Simulation summary

compound; space group; functional; formation enthalpy [eV/atom]
HfZrTi2NbN5; No. 44; PBEsol; -1.79
ordered In0.4Al0.6P0.4As0.6; No. 160; PET-OMat-S (machine-learned potential); -0.39
FeCo2Pt; No. 12; PET-OMat-S (machine-learned potential); -0.05
Ni2AsI; No. 187; PET-OMat-S (machine-learned potential); -0.02